First-principles data

1. KLuO₂ (space group P6₃/mmc, no. 194): PET-OMAD-S (machine-learned potential) arithmetic mean of the Voigt and Reuss shear moduli 48.83 GPa, E_VRH 115.8 GPa, elastic stiffness coefficient c11 157.1 GPa, elastic stiffness coefficient c12 73.04 GPa, elastic stiffness coefficient c13 9.58 GPa, elastic stiffness coefficient c33 95.38 GPa
2. chalcopyrite As₂GeMg: PBEsol arithmetic mean of the Voigt and Reuss shear moduli 24.84 GPa, E_VRH 65.09 GPa, elastic stiffness coefficient c11 85.75 GPa, elastic stiffness coefficient c12 43.83 GPa, elastic stiffness coefficient c13 47.70 GPa